DFT results

Formula, Symmetry, System, Theory, Remark, Surface energy per unit area [J/m^2], measured
Ni3Al4, "C2/m, no. 12", "(001) facet, 4.6 Å thick film", PBE, -, 1.28, -
YTaO4, "P2_1/c, no. 14", "(001) facet, 7.5 Å thick film", PBE, -, 0.93, -
CaLiAs, "P-62m, no. 189", "(10-10) facet, 18.6 Å thick film", r2SCAN, doubtful: it includes the strain energy of another functional's geometry, 1.00, -
zinc-blende InP, F-43m, "(110) surface, 8.4 Å film", LDA, doubtful: it includes the strain energy of another functional's geometry, 0.80, "surface energy = 0.86 J/m² ((110) face, fracture surface energy)"
α-TiPt, -, "(100) facet, 13.7 Å thick film", r2SCAN, doubtful: it includes the strain energy of another functional's geometry, 1.94, -
MgLiP, P-62m, "(10-10) surface, 11.3 Å film", PBEsol, doubtful: it includes the strain energy of another functional's geometry, 1.07, -
Al2Cu, "P-3m1, no. 164", "(0001) facet, 12.4 Å thick film", PBE, -, 1.13, -
HfZrSiGe, Pmn21, "(100) surface, 5.7 Å film", PBEsol, -, 1.88, -
PtNiTe2, "R3m, no. 160", "(11-20) facet, 3.9 Å thick film", LDA, -, 0.94, -
ScVSi2, "Pmn2_1, no. 31", "(100) facet, 5.4 Å thick film", PBE, -, 1.63, -
Cd5S3SeTe, R3m, "(11-20) surface, 6.4 Å film", PBE+D3(BJ), doubtful: it includes the strain energy of another functional's geometry, 0.49, -
WMo2, "Cmmm, no. 65", "(010) facet, 19.8 Å thick film", r²SCAN+rVV10, doubtful: it includes the strain energy of another functional's geometry, 3.61, -
trigonal Te, "P3_121, no. 152", "(0001) facet, 10.0 Å thick film", r2SCAN, doubtful: it includes the strain energy of another functional's geometry, 0.38, -
AuCuAl2, "P2_1/m, no. 11", "(001) facet, 12.6 Å thick film", PET-MAD-S 1.6 (machine-learned potential), -, 1.45, -
Zn3SeTe2, "Imm2, no. 44", "(100) facet, 6.3 Å thick film", MACE-MPA-0 (machine-learned potential), -, 0.24, -
TaNbO5, "Cm, no. 8", "(010) facet, 3.8 Å thick film", PBEsol, -, 0.60, -
TaPbS2, "P6_3/mmc, no. 194", "(11-20) facet, 5.1 Å thick film", PBEsol, doubtful: it includes the strain energy of another functional's geometry, 1.19, -
rocksalt PbSe, -, "(110) facet, 13.1 Å thick film", PBE, doubtful: it includes the strain energy of another functional's geometry, 0.30, -
Na2S, "Pnma, no. 62", "(001) facet, 16.6 Å thick film", PBEsol, -, 0.41, -
bcc Au, -, "(001) facet, 5.0 Å thick film", r2SCAN, doubtful: it includes the strain energy of another functional's geometry, 1.23, "Au (fcc, Fm-3m): mean surface energy = 1.4 J/m²"
ordered Ge0.5Si0.5O2, "C222_1, no. 20", "(110) facet, 5.1 Å thick film", PBE, -, 0.53, -
Pd2BiSb, "P-6m2, no. 187", "(11-20) facet, 8.4 Å thick film", MACE-MPA-0 (machine-learned potential), -, 0.67, -
face-centered cubic Pd, -, "(111) facet, 15.7 Å thick film", PBEsol, -, 1.69, "Pd (fcc, Fm-3m): mean surface energy = 2.1 J/m²"
wurtzite BP, -, "(10-10) facet, 5.5 Å thick film", LDA, doubtful: it includes the strain energy of another functional's geometry, 1.70, -